First-principles data

GeSi7 in Pmm2 (at 2 GPa) was studied in WC, where its cell volume per atom equals 20.0 A^3/atom. Within r2SCAN, HfZrO4 in No. 4 is found to have a ΔEf of -3.87 eV/atom.